Simulation summary

1. L12 TaRh$_{3}$, In atom occupying a Ta lattice site ($\mathrm{In_{Ta}}$), site fraction 1/8: TM (remark: doubtful) substitution energy 1.39 eV
2. Ti$_{2}$ZnN MAX phase, As atom occupying a N lattice site ($\mathrm{As_{N}}$), site fraction 1/8: MACE-MPA-0 (machine-learned potential) substitution energy 4.87 eV
3. Co4NiAg3 in Pmm2, Fe substituting for Ni, 1 in 4: MACE-MPA-0 (machine-learned potential) substitution energy -0.15 eV
4. stannite-type Cu$_{2}$HgSnSe$_{4}$, Si atom occupying a Cu lattice site ($\mathrm{Si_{Cu}}$), site fraction 1/8: r2SCAN substitution energy 2.29 eV
5. ScIn$_{3}$GaN$_{5}$ in R3m, Sn atom occupying an In lattice site ($\mathrm{Sn_{In}}$) (site 1 of 3), site fraction 1/9: PET-MAD-S 1.6+D3(BJ) (machine-learned potential) substitution energy -0.34 eV
6. Ga$_{2}$Se$_{2}$Te in I4$_{1}$md, As atom occupying a Te lattice site ($\mathrm{As_{Te}}$), site fraction 1/6: r²SCAN+D4 substitution energy 1.32 eV
7. Ag4Mn3Te8 in R-3m, Cr substituting for Mn, 1 in 6: PET-OMat-S (machine-learned potential) substitution energy -0.09 eV
8. Pb$_{7}$S$_{3}$Se$_{4}$ in C2/m, P atom occupying a S lattice site ($\mathrm{P_{S}}$) (site 1 of 2), site fraction 1/9: HSE06 (remark: doubtful: it includes the strain energy of another functional's geometry) substitution energy 1.99 eV
9. L12 FePd$_{3}$, Ag atom occupying a Fe lattice site ($\mathrm{Ag_{Fe}}$), site fraction 1/8: r2SCAN substitution energy 0.34 eV
10. SrRuGe$_{3}$ in I4mm, Os atom occupying a Ru lattice site ($\mathrm{Os_{Ru}}$), site fraction 1/5: optB88-vdW (remark: doubtful: it includes the strain energy of another functional's geometry) substitution energy 0.46 eV
11. CaLaFeSnO$_{6}$ in Pc, N atom occupying an O lattice site ($\mathrm{N_{O}}$) (site 6 of 6), site fraction 1/24: PBEsol (remark: not the ground state) substitution energy 3.77 eV
12. CaCuBN in P4/nmm, Na atom occupying a Ca lattice site ($\mathrm{Na_{Ca}}$), site fraction 1/8: PBEsol substitution energy 2.19 eV